Simulation summary

When BiTe [R-3m] is calculated with LDA (remark: doubtful: it includes the strain energy of another functional's geometry), the energy relative to the P-3m1 structure is 99.70 meV/atom.